Calculated properties

Compound & Symmetry & Method & Result \\
\hline
MgRhZn & Pm & vdW-DF2 & density of states within about 0.2 eV of the Fermi level 0.341 states/eV per atom \\
Ag$_2$CdTiSe$_2$Te$_2$ & Fmm2 & PET-OMAD-S (machine-learned potential) & lowest optical phonon at the zone centre (negative if imaginary) 29.82 cm⁻¹ \\